Computed values

When the conversion of [Fe(C6H4O2)(H2O)4] to [Fe(C6H4O2)(OH)(H2O)2]⁻ in water by H⁺ dissociation coupled with H2O elimination (ligand, in any protonation state: catecholate) is calculated with PBE0-D3(BJ)/SMD//B3LYP-D4 with 12 explicit outer waters (remark: the same calculation in ωB97M-V/SMD missed its lab check; the method's mean absolute error on like measurements is 2.2 log units), the pKa at 25 °C is 8.3.
We ran HSE06 on r²SCAN geometries on an O atom (bonded to 2 In and 1 Zn; to 3 In and 1 Zn without the defect; 1.58 Å from the defect) at interstitial H (charge +1; as a hydroxyl; nearest metals In at 2.5 Å, In at 2.6 Å, Zn at 2.7 Å, In at 2.8 Å and Zn at 2.9 Å) in amorphous In-Zn oxide (In:Zn = 2:1) (remark: such values missed their lab check; a learned potential made the glass) and found that its quadrupole coupling C_Q of ¹⁷O is -3.53 MHz.
We ran DFT-r2SCAN on an In atom (bonded to 5 O and 1 H; to 5 O without the defect; 2.23 Å from the defect) at interstitial H (charge -1; as H on metal; nearest metals Zn at 1.6 Å, In at 2.2 Å, Zn at 2.6 Å, Ga at 2.7 Å and Ga at 3.1 Å) in In-Ga-Zn oxide (amorphous, 1:3:6 metal atomic ratio) (remark: such values missed their lab check, which had only other elements; a learned potential made the glass; usually not the lowest form at this charge; includes a lasting rearrangement of the glass) and found that its quadrupole coupling C_Q of ¹¹⁵In is 173 MHz and its field-gradient asymmetry η is 0.47.
When SiH2I2 adsorbed on Si-terminated TaSi2(10-12) precovered with 11.8 Si per nm² (1.53 nm² cell) is calculated with RPBE//rev-vdW-DF2 (remark: the same calculation in rev-vdW-DF2 missed its lab check on clean surfaces), the adsorption energy (negative if bound) is 0.30 eV.
We ran r²SCAN+rVV10 on layered hexagonal (held flat) ZnO with Mn on 16.7% of the cation sites (stress-free, one quasi-random Zn40Mn8O48 cell) (remark: the same calculation in HSE06 missed its lab check; a structure has almost no gap, so the k-mesh may be too coarse) and found that its calculated band gap (counting any defect levels) is 0.00 eV.
When an N atom (in C6H18N3Zr; bonded to 2 C and Zr; one of 2 alike) of the adsorbed product of the step Zr(NMe2)4 → Zr(NMe2)3* + NMe2* on bare Ge(100), with buckled dimers (p(2×2)) (coverage 0.78 per nm²) is calculated with PBEsol ΔSCF on r²SCAN+rVV10 geometries (remark: not checked against measurements; the product may have lower forms), the core-level N 1s binding-energy shift (relative to N bonded to 2 C and Zr in gaseous Zr(NMe2)4) is 0.22 eV.
We ran ωB97X-D3(BJ) on the gas-phase abstraction reaction of SnCl4 with SiCl3 to give SnCl3 and SiCl4 and found that its activation entropy at 298 K and 1 bar (from separated reactants, doublet path) is -136.5 J/(mol K) and its zero-point contribution to the activation enthalpy (from separated reactants, doublet path) is -0.8 kJ/mol.
When Ag diffusion along the Σ7 (321)[-111] symmetric tilt grain boundary in fcc Rh is calculated with DFT-PBEsol (remark: the same calculation in r2SCAN missed its lab check), the migration barrier of the pair of substitutional Ag and a vacancy on Rh sites (along [-111]) is 1.25 eV and the migration barrier of the pair of substitutional Ag and a vacancy on Rh sites (along [1-45]) is 1.56 eV.